Simulation summary

CaSbSe3 (R-3); PBE+D3(BJ); mean atomic volume: 28.8 Å³ per atom